| Formula | Case | Method | Remark | d(H–O) at the TS (bond formed) [Å] | d(Cu–O) at the TS (bond formed) [Å] | TS bond length of the O–H bond that is cleaved [Å] | Transition-state interatomic distance of the Cu–O bond broken in the reaction, smaller of two values [Å] | TS bond length of the longer of the two Cu–O bonds that are cleaved [Å] | Lower bound on the imaginary mode frequency at the first-order saddle point [cm-1] |
|---|---|---|---|---|---|---|---|---|---|
| hydroxylated α-Al$_{2}$O$_{3}$ substrate, (0001) face, bridging OH site density 15.3 nm⁻² | reaction O-H* + Cu(acac)2 → O-Cu(acac)* + Hacac (first ligand exchange), 1.37 nm² cell | r2SCAN+rVV10 | the saddle may be that of another motion | 0.98 | 1.90 | 2.13 | 2.08 | 3.38 | 76 |